formula	symmetry	system	theory	remark	result
monoclinic TiW(001) surface	P2<sub>1</sub>/m	20.5 Å thick film	DFT (LDA)	doubtful: it includes the strain energy of another functional's geometry	surface energy γ 2.60 J m⁻²
CuAu-I InAlAs<sub>2</sub>	-	neutral As self-interstitial, 32-atom supercell	DFT-PBEsol	-	largest atomic shift in the host crystal 1.347 Å
Ta2NbC3	Immm	(001) surface, 4.7 Å film	DFT-PBE	doubtful: it includes the strain energy of another functional's geometry	surface energy γ 3.62 J m⁻²
orthorhombic Hf<sub>2</sub>Mo<sub>2</sub>CN(100) surface	Cmmm	10.4 Å thick film	DFT-PBEsol	-	surface energy γ 2.36 J m⁻²
rhombohedral In<sub>2</sub>GaAlP<sub>4</sub>	R3m	Zn substituting for Al, on 1 of 4 sublattice sites	DFT-PBE	-	lattice parameter a 4.038 Å; c-axis lattice parameter 39.93 Å; average of the 4 shortest interatomic distances from the doping site 2.418 Å; volume change per atom -0.268 %
trigonal InGaAlP<sub>3</sub>	P3m1	neutral antisite In on the Al sublattice, 24-atom supercell	DFT-PBEsol	-	mean radial displacement of the defect's first coordination shell (positive outward) 0.123 Å; largest atomic shift in the host crystal 0.158 Å
HfZrN2	P-6m2	(11-20) surface, 9.5 Å film	DFT-PBEsol	-	density of states within about 0.2 eV of the Fermi energy 0.504 states/eV per atom
LiFeP	P4/nmm	neutral Fe vacancy, 24-atom cell, from the pure elements	DFT (LDA)	-	energy of formation 1.89 eV
orthorhombic Y<sub>2</sub>AlSi<sub>2</sub>(100) surface	Immm	6.1 Å thick film	DFT-PBE	doubtful: it includes the strain energy of another functional's geometry	surface energy γ 1.41 J m⁻²
hexagonal SrCaO<sub>2</sub>(11-20) surface	P-6m2	8.5 Å thick film	PBE+D3(BJ)	doubtful: it includes the strain energy of another functional's geometry	surface energy γ 1.42 J m⁻²
monoclinic Sb<sub>4</sub>SeTe<sub>5</sub>	C2/m	-	PET-OMat-S+D3(BJ) (machine-learned potential)	-	Hill shear modulus 16.08 GPa; aggregate Young's modulus Y (VRH) 41.24 GPa; Poisson's ratio from the Hill-averaged bulk and shear moduli 0.282
TiFeB2	Pmn21	-	PET-OMat-S (machine-learned potential)	not the ground state	Hill shear modulus 167.2 GPa; aggregate Young's modulus Y (VRH) 399.2 GPa